Sn2Si3Ge5 in I-4m2 by GGA-PBE -> formation enthalpy 0.1 eV per atom
ScGaO₃ in No. 155 by r²SCAN -> formation enthalpy -2.9 eV per atom
CaMg₄Zr in No. 187 by MACE-MPA-0 (machine-learned potential) -> formation enthalpy 0.0 eV per atom
CsSnClBr2 in P4/mmm by GGA-PBE -> formation enthalpy -1.4 eV per atom
wurtzite InSb in No. 186 by PET-OMat-S (machine-learned potential) -> formation enthalpy -0.1 eV per atom; vs observed: InSb (zincblende, F-43m): formation enthalpy -29.3 kJ/mol (298 K)
In₄Sb₃As in No. 156 by GGA-PBEsol -> formation enthalpy -0.1 eV per atom
Ti₂N₂O in No. 36 by GGA-PBE -> formation enthalpy -1.8 eV per atom
Fe2CoPt5Ni2 in P4mm by GGA-PBE -> formation enthalpy -0.2 eV per atom
4H-ZnS, starting from P63mc structure 1 by PET-OMAD-S (machine-learned potential) -> formation enthalpy -0.8 eV per atom; vs observed: ZnS (sphalerite, F-43m): formation enthalpy -205.98 kJ/mol (298.15 K)
WMoS₂Te₂ in No. 187 by DFT-LDA (remark: doubtful: it includes the strain energy of another functional's geometry) -> formation enthalpy -0.5 eV per atom
ZrTa₃Si₈ in No. 38 by GGA-PBE -> formation enthalpy -0.4 eV per atom
SnGeO₄ in No. 30 by GGA-PBE -> formation enthalpy -1.6 eV per atom
Ni₂AsBr in No. 115 by GGA-PBEsol -> formation enthalpy 0.0 eV per atom
RhCu in No. 8 by r²SCAN (remark: doubtful: it includes the strain energy of another functional's geometry) -> formation enthalpy 0.1 eV per atom
LaRhSi₃ in No. 107 by r²SCAN (remark: doubtful: it includes the strain energy of another functional's geometry) -> formation enthalpy -0.9 eV per atom
LaAgO₃ in No. 221 by GGA-PBEsol -> formation enthalpy -1.6 eV per atom
Na₄AgAlSn₂ in No. 12 by GGA-PBE (remark: doubtful: it includes the strain energy of another functional's geometry) -> formation enthalpy -0.1 eV per atom
NbN in Fm-3m by TPSS (remark: doubtful: the pseudopotential, basis or grid may have caused an error) -> formation enthalpy -0.9 eV per atom; vs observed: NbN (ε, hexagonal, P63/mmc): formation enthalpy -234 kJ/mol
W₂Ni₂CS in No. 31 by r²SCAN (remark: doubtful: it includes the strain energy of another functional's geometry) -> formation enthalpy 0.2 eV per atom
Pb2SnTiO6 in Pmm2 by LAK (remark: doubtful: it includes the strain energy of another functional's geometry) -> formation enthalpy -2.2 eV per atom
GePb2C3 in C2/m by GGA-PBEsol -> formation enthalpy 1.0 eV per atom
ZrWS2 in Pmm2 by rev-vdW-DF2 -> formation enthalpy -0.9 eV per atom
ZrSn₂S₃Se₃ in No. 8 by DFT-LDA (remark: doubtful: it includes the strain energy of another functional's geometry) -> formation enthalpy -0.7 eV per atom
ScInGa₂O₆ in No. 146 by DFT-LDA -> formation enthalpy -2.5 eV per atom